K at the fcc Au Σ5 (310)[001] symmetric tilt GB, solute concentration at the boundary of 1 atom/0.54 nm² by r²SCAN (remark: this method missed its lab check) => segregation energy at the most stable site, relative to a substitutional site in bulk Au (negative = favorable segregation) -1.30 eV